Pt solute atom at the [1-10]-axis Σ11 symmetric tilt CSL boundary on the (113) plane of fcc Cu, areal solute density 1/0.85 nm⁻² | PBEsol (remark: the same calculation in r2SCAN missed its lab check) | E_seg at the most favorable segregation site, relative to a substitutional site in bulk Cu (negative if bound): -0.14 eV
interfacial Fe in the Cu(111)/Ta-TaN(0001) coincidence interface (Ta-terminated TaN, WC structure type), 0.66 nm² of interface per solute atom, surface cell ratio 4:3, relative rotation 30°, residual TaN strain -0.6% / -0.6% | RPBE (remark: not checked against measurements; an idealized interface, with no sites tried inside the TaN) | E_seg at the most favorable segregation site, relative to a substitutional site in bulk Cu (negative if bound): -0.45 eV
Ni at the coincidence-site interface joining Cu(001) to TiN(001), 0.83 nm² of interface per solute atom, surface cell ratio 13:9, relative rotation 33.7°, residual TiN strain 1.5% / 1.5% | PBEsol (remark: not checked against measurements; an idealized interface, with no sites tried inside the TiN) | E_seg at the most favorable segregation site, relative to a substitutional site in bulk Cu (negative if bound): -0.35 eV